HSEsol run on AgCo2Zr2 (Immm, orthorhombic), under biaxial strain of +1.5% in the (001) plane finished: calculated Eg = 0.0 eV
r²SCAN+D3(BJ) run on GaCd2NaSe2S2 (Fmm2, orthorhombic) finished: electron band mass = 0.18 m_0
DFT-HSE06 run on TaCaNO2 (P4mm, tetragonal) finished: atomic volume = 13 Å^3/atom
PET-OMAD-S (machine-learned potential) run on Ti6InPb (Pm-3) finished: GH = 30.76 GPa, modulus of elasticity (Hill average) = 84.23 GPa, C11 = 182.2 GPa, C12 = 69.91 GPa, C44 = 20.06 GPa, Poisson's ratio (Hill) = 0.369
DFT-PBEsol run on Al7La2Mg (P-4m2, tetragonal) finished: calculated Eg = 0.0 eV
DFT-PBEsol run on GaIn2N3 (Imm2, orthorhombic) finished: atomic volume = 14 Å^3/atom
rVV10 run on O1-NiO2 (P-3m1, trigonal), +1.6% strain along [1-100], no Poisson relaxation (remark: doubtful: it relaxed to a cell whose proportions differ from the given one's by over 8%) finished: frequency of the lowest Γ-point optical mode (negative values denote imaginary frequencies) = 460.4 cm^-1
B3LYP run on SnSi3O8 (C2/m, monoclinic), using the GeSi3O8 cell parameters finished: calculated Eg = 6.9 eV
DFT-PBEsol run on ZnCoMn2 (P4mm, tetragonal), biaxially strained by +1.5% in the (100) plane, cell otherwise fixed finished: net magnetization = 1.4 μB/atom
DFT-PBEsol run on AlBNP (Pmc21, orthorhombic) finished: atomic volume = 12 Å^3/atom
DFT-PBEsol run on Mg4K2Cs2SbAs3 (I4mm, tetragonal), under biaxial strain of +0.75% in the (001) plane finished: frequency of the lowest Γ-point optical mode (negative values denote imaginary frequencies) = 50.83 cm^-1
PET-MAD-S 1.6 (machine-learned potential) run on ZnLiPdCa (R3m, rhombohedral) finished: frequency of the lowest Γ-point optical mode (negative values denote imaginary frequencies) = 87.18 cm^-1
DFT-r2SCAN run on SnLiNaO3 (C2, monoclinic) finished: average distance from Na to its 5 nearest neighbors = 2.280 Å, average distance from Li to its 5 nearest neighbors = 2.285 Å
MACE-MPA-0+D3(BJ) (machine-learned potential) run on Ga4SeS5 (Cm, monoclinic) finished: ΔEf = -0.7 eV per atom
DFT-PBEsol run on BiCa4TeSBr (I-4m2, tetragonal) finished: atomic volume = 29 Å^3/atom
PET-OMAD-S+D3(BJ) (machine-learned potential) run on BaSeBr (Immm, orthorhombic) finished: ΔEf = -1.9 eV per atom
TPSSh run on half-Heusler RhZrSb finished: calculated Eg = 1.6 eV
DFT-PBEsol run on MoS3 (Imma, orthorhombic) finished: atomic volume = 19 Å^3/atom
DFT-PBEsol run on AlCuNi2 (Fm-3m, cubic) finished: atomic volume = 11 Å^3/atom
TM run on CoNbTa (Fmmm, orthorhombic) finished: density of states N(E) averaged over approximately EF ± 0.2 eV = 0.879 states/eV per atom
DFT-PBEsol run on Nb2S5 (Fdd2, orthorhombic) finished: mean NN distance = 2.263 Å, unit-cell parameter a = 9.334 Å, length of lattice vector b = 20.76 Å, c lattice constant = 8.055 Å, average first-shell bond length around the S site = 2.317 Å
HLE17 run on Zn3CdMg2Te6 (P3m1, trigonal) finished: electron band mass = 0.16 m_0
DFT-PBEsol run on AlCd2LiSe4 (I-4, tetragonal), at 2 gigapascals (remark: without LO-TO splitting) finished: highest-frequency Γ mode without LO–TO splitting = 402 cm^-1
DFT-PBEsol run on Li2CsSb (Amm2, orthorhombic) (remark: doubtful) finished: harmonic mean of the directional hole effective masses = 0.362 m_0
DFT-HSE06 run on ZnPdYLa (F-43m, cubic) finished: ΔEf = -0.6 eV per atom
DFT-r2SCAN run on RhPS (P213) finished: atomic volume = 15 Å^3/atom
r²SCAN+SOC run on Mg2Pt4Y3Ca (C2, monoclinic) finished: density of states N(E) averaged over approximately EF ± 0.2 eV = 0.568 states/eV per atom
PET-MAD-S 1.6 (machine-learned potential) run on CuPSe (Pnma, orthorhombic) (remark: metallic, and in good metals electrons carry most of the heat; the lattice part leaves out scattering by electrons, so may be too high) finished: frequency of the lowest Γ-point optical mode (negative values denote imaginary frequencies) = 46.04 cm^-1, κl,avg (300 K) = 7.138 W m⁻¹ K⁻¹, average lattice thermal conductivity of the isotopically pure crystal at room temperature = 7.223 W m⁻¹ K⁻¹
DFT-r2SCAN run on PbLaO2Cl (P21/m, monoclinic) finished: atomic volume = 23 Å^3/atom
B3PW91 run on rutile SnO2 (P42/mnm) finished: calculated Eg = 3.0 eV; vs measured: band gap 3.6 eV (bulk)
WC run on V3TaHf2C4 (C2, monoclinic) (remark: doubtful: it includes the strain energy of another functional's geometry) finished: mixing energy relative to HfV2C2 and HfTa2C2 in the Immm structure = 18.86 meV per atom
DFT-PBEsol run on Pb3Rh5 (Cmmm, orthorhombic) (remark: without LO-TO splitting) finished: highest-frequency Γ mode without LO–TO splitting = 204 cm^-1